formula & space group & system & method & remark & result \\
\hline
protonolysis reaction Al(C$_2$H$_5$)F$_2$(g) + HF(g) → AlF$_3$(g) + C$_2$H$_6$(g) & - & - & ωB97M-V//ωB97X-D3(BJ) & this method missed its lab check on activation energies & ΔH‡(298 K) relative to separated reactants on the singlet surface -23.4 kJ/mol \\
CaO & Fm-3m & in shear on (001) along [110], other stresses relaxed & r2SCAN & - & d$_{min}$(Ca–O) at peak stress (neighbor pairs of the unstrained lattice) 2.36 Å; maximum Ca–O bond length at peak stress (bonds as defined in the unstrained crystal) 2.54 Å \\
amorphous In-Ga-Zn oxide (In:Ga:Zn = 1:1:4) & - & mean spectrum of 8 random O atoms, defect-free, quenched sample 5, 1 eV broadening, energy scale calibrated to ZnO's measured peak & r²SCAN with half a core hole & such values missed their lab check; a learned potential made the glass & rising-edge energy at 0.25 Mb in the O K-edge absorption spectrum 531.88 eV; centre of gravity of the oxygen K-edge X-ray absorption spectrum over 528–548 eV 538.84 eV; O K-edge NEXAFS peak energy (sole peak) 536.8 eV \\
metal-insulator-metal stack (monoclinic HfO$_2$(001), Ti$_3$AlC(001) electrodes) & - & O atom (bonded to 1 Al at 1.90 Å and 2 Hf at 2.00 to 2.12 Å; 2.7 Å from the defect's centre; 1.9 Å into the monoclinic HfO2(001) from the electrode's outer plane) at a Ti vacancy (in the electrode's outer plane) in a stack & r²SCAN ΔSCF & atoms' shifts narrowly missed their lab check; one small model of the interface; atoms move off their sites; the stack's own moments are left out; the oxide's binding energies are probably too high & O 1s core-electron binding energy (CEBE) from the Fermi level, with one-line calibration to experiment 531.30 eV \\
SiO$_2$/4H-SiC stack with (0001) and (000-1) interfaces (model 2) & - & C atom (bonded to 1 C at 1.68 Å and 4 Si at 1.79 to 1.92 Å; 2.0 Å from the defect's centre; 1.5 Å into the 4H-SiC from the interface at the Si face (0001) of 4H-SiC) at a C dangling bond (backed by three Si, a C adatom over a second-layer C) with added H (charge +2; 0.5 Å into the amorphous SiO2 from the interface at the Si face (0001) of 4H-SiC) in a stack & PBEsol ΔSCF on HSE06 geometries & atoms' shifts narrowly missed their lab check; one small model of the interface; the defect has rebonded away from its first site & E$_B$(C 1s, with defect) − E$_B$(C 1s, same atom without defect) 3.26 eV; initial-state term of ΔE$_B$(C 1s) relative to the same atom in the defect-free model 3.38 eV; contribution of final-state screening to the carbon 1s XPS shift compared with the same atom without the defect -0.12 eV \\
amorphous In-Ga-Zn-O (In:Ga:Zn = 1:4:1) & - & O atom (bonded to 1 In and 2 Ga; 3.87 Å from the defect) at an O vacancy (charge +2; the missing O was bonded to 3 Ga; nearest metals Ga at 2.4 Å, Ga at 2.7 Å, Ga at 2.9 Å, Ga at 3.3 Å and Ga at 3.5 Å) & LAK on r²SCAN geometries & such values missed their lab check; a learned potential made the glass & ¹⁷O C_Q 2.84 MHz \\
magnesium and tungsten co-doped AlN, rocksalt phase, at 25% and 8.33% of the cation sites, respectively & - & stress-free, Al$_{32}$Mg$_{12}$W$_4$N$_{48}$ SQS supercell, one configuration & HSE06 on r²SCAN+rVV10 geometries & the same calculation in r2SCAN+rVV10 missed its lab check & E − E$_{wz}$ 71.5 meV per formula unit \\
the aqueous conversion of [Fe(C2H8N2)3]³⁺ (octahedral, doublet, ligand bound by 6 amine N) to [Fe(C2H8N2)2(C2H9N2)(OH)]³⁺ (octahedral, doublet, ligand bound by 5 amine N, protonated at amine N) & - & balanced by liquid water; ligand, in any protonation state: ethylenediamine & r²SCAN-D4/SMD//B3LYP-D4 with no outer waters & not checked against measurements & Gibbs energy change under standard-state conditions at 25 °C 22.0 kJ/mol \\
a-Ga-Zn-O (cation ratio Ga:Zn = 5:1) & - & O atom (bonded to 3 Ga; 3.47 Å from the defect) at interstitial H (charge -1; as a hydroxyl; nearest metals Ga at 2.4 Å, Ga at 2.5 Å, Ga at 2.6 Å, Ga at 2.6 Å and Ga at 2.9 Å) & r2SCAN & such values missed their lab check; a learned potential made the glass; metals trap two of the electrons; includes a lasting rearrangement of the glass & ¹⁷O C_Q 5.72 MHz; asymmetry η$_Q$ of the quadrupole coupling tensor 0.29 \\
a-Ga-Zn-O (cation ratio Ga:Zn = 1:1) & - & O atom (neighbours Ga at 1.85 Å (which has 4 O), Ga at 1.90 Å (4 O), Ga at 1.93 Å (3 O); 3.18 Å from the defect) at an O vacancy holding one H (charge 0; as H on metal; the missing O was bonded to 1 Ga and 3 Zn; nearest metals Zn at 1.8 Å, Zn at 1.9 Å, Ga at 1.9 Å, Ga at 2.9 Å and Zn at 3.0 Å) & HSE06 on r²SCAN geometries & a learned potential made the glass; it may ionize in a larger cell; this form is never the stable one in HSE06 & s-projected atomic spin population (PAW sphere) 0.013 electrons; spin-up minus spin-down p occupancy of the atom's PAW sphere 0.038 electrons \\
rutile (101) TiO$_2$/ZrO$_2$ SL & - & alternating 1 and 3 cation planes, zero stress, space group Pc, ideal rutile axes & r²SCAN+rVV10 & this method missed its lab check; the cell is polar, so this may be a frozen ferroelectric's response; undoped rutile TiO2 comes out much too soft & soft TO mode frequency for E ∥ a 200 cm⁻¹; soft-mode wavenumber along b 183 cm⁻¹; wavenumber of the soft transverse optical phonon polarised along c 213 cm⁻¹; fraction of the a-axis ionic permittivity due to the soft mode 0.40; fractional soft-mode contribution to ε$_{ion}$ along b 0.29; fraction of the c-axis ionic permittivity due to the soft mode 0.16 \\
GaN & - & complex of a Cd atom occupying a Ga lattice site and a Ca atom occupying a Ga lattice site, charge +1, spin 3/2, about C1 symmetry, nucleus: Cd with 4 N at 2.12 to 2.17 Å, part of the defect, 4.01 Å from the atom with the most spin & r²SCAN on HSE06 geometries & a state with opposed spins is lower; the ground state is unsure; the isotropic part lacks core polarization & A$_{iso}$(¹¹¹Cd) 160 MHz; anisotropic ¹¹¹Cd hyperfine coupling constant b (A∥ = a + 2b) -4.18 MHz \\